Computed values

orthorhombic ditantalum pentoxide in Cmmm, (010) surface, thickness t = 19.5 Å by PW91 (remark: doubtful: it includes the strain energy of another functional's geometry) => surface energy 0.64 J/m²
WZ indium monophosphide, Si on the In site (SiIn), 1 out of 18 by PET-OMat-S (machine-learned potential) => substitution energy 0.47 eV
triclinic intermetallic CoRhAgCu in P1 by LDA => density of states within about 0.4 eV of the Fermi level 1.071 states/eV per atom, spin polarisation near the Fermi level -35.10 %, largest spin moment on one atom 1.646 μB
trigonal tellurium in P3121, substitutional P impurity (PTe), 1 out of 27 by PBE (remark: doubtful: the k-mesh, or the interpolation on it, may be too coarse) => lattice constant a 4.573 Å, lattice constant c 5.792 Å, mean distance from the doped site to its 2 nearest neighbours 2.546 Å, change in volume per atom -3.088 %